Calculated properties

crystal & symmetry & case & method & result \\
\hline
tetragonal ordered NaAl₀.₅Ga₀.₅S₂ & I4̄2m, no. 121 & - & DFT (r2SCAN) & calculated band-gap energy 3.6 eV \\
MoN & R3m & on the lattice of TiN & DFT (r2SCAN) & basal-plane resistivity scaling figure of merit (ρ0λ) 5.978 10⁻¹⁶ Ω m²; out-of-plane (c-axis) ρλ product 21.70 10⁻¹⁶ Ω m² \\
tetragonal ordered Cs₀.₅Li₀.₅I & P4/nmm, no. 129 & +3% uniaxial strain along [001] & PET-OMat-S (machine-learned potential) & energy relative to the unstrained structure 2.099 meV/atom; uniaxial stress (tension positive) 0.479 GPa \\
InGa2N2As & Imm2 & +0.75% biaxial strain in the (001) plane & MS-PBEl & atomic volume 16 A^3/atom \\
rhombohedral ordered Mg₀.₂Zn₀.₈S₀.₂Se₀.₈ & R3m, no. 160 & - & PET-OMat-S (machine-learned potential) & isotropic shear modulus μ (Hill approximation) 24.97 GPa; E_Hill 65.01 GPa; second-order elastic constant C11 93.76 GPa; second-order elastic constant C12 37.07 GPa; second-order elastic constant C13 31.61 GPa; second-order elastic constant C33 104.5 GPa \\
Sn5Pb3Si2 & Cm & - & PET-MAD-S 1.6 (machine-learned potential) & atomic volume 34 A^3/atom \\
cubic Cr₂W & Fd3̄m, no. 227 & - & DFT (LDA) & calculated band-gap energy 0.0 eV \\
orthorhombic Ga₂NiCa & Cmcm, no. 63 & on the lattice of CaZnGa2 & DFT (r2SCAN) & resistivity ρ at 300 K 31 μΩ-cm \\
hexagonal TiWS₂Se₂ & P6̄m2, no. 187 & - & optB88-vdW & electronic density of states near the Fermi level (within about 0.2 eV) 0.191 states/eV per atom \\
Ti2VBi & P4/mmm & - & hybrid DFT (HSE06) & atomic volume 17 A^3/atom \\
tetragonal InCuSiS₄ & I4̄, no. 82 & - & DFT-PBEsol & atomic volume 21 A^3/atom \\
rhombohedral CrYF₆ & R3̄, no. 148 & -4.5% biaxial strain in the (0001) plane, other dimensions held & HLE17 & largest atomic spin magnetic moment 2.937 μ_B \\